DFT results

Within r²SCAN ΔSCF on r²SCAN+rVV10 geometries, a C atom (in C12H33HfN4; bonded to 3 H and C; C-C 1.53 Å; one of 3 alike) of reacted Hf(NEtMe)4 (turned into C12H33HfN4 (with H from the slab, on O)) on silanol-terminated α-quartz SiO2(0001) slab (geminal SiOH: 9.7 nm⁻²) (adsorbed at a surface density of 0.70 × 10¹⁴ per cm²) (remark: not checked against measurements; other products may be lower) is found to have a C 1s core-level shift vs. C bound to 3 H and another C in gas-phase TEMAH of -0.10 eV.
Within PBEsol ΔSCF on r²SCAN+rVV10 geometries, a C atom (in C7H9Ru; bonded to H, 2 C and Ru; one of 4 alike) of the adsorbed product of the step O-H* + Ru(EtCp)2 → O-Ru(EtCp)* + EtCpH on hydroxylated monoclinic HfO2(-111), with 2.3 terminal OH and 2.3 bridging OH per nm² (coverage 0.76 per nm²) (remark: not checked against measurements; the product may have lower forms) is found to have a core-level C 1s binding-energy shift (relative to C bonded to H, 2 C and Ru in gaseous Ru(EtCp)2, the lower in binding energy of 2 such) of -0.08 eV.